Cs3NO4 in Pmmn by PBE => formation energy per atom -0.9 eV/atom